Calculated properties

Q: What does transition-state theory on HSE06-D3(BJ)//r2SCAN+rVV10 give for (cyclopentadienyl)tris(dimethylamido)zirconium adsorbed on a full inhibitor layer of butanethiol (bound by BuSH + OH* → C4H9S* + H2O; 3.3 per nm²), less one molecule per cell, on amorphous HfO₂ with 6.7 OH/nm² (10 Pa gas pressure, 1.19 nm² cell) (remark: not checked against measurements; one patch of a glass that a learned potential made; with estimated vibrations)?
A: The log10 of the equilibrium fractional coverage by the intact molecule, ignoring reactions (250 °C) is -5.6.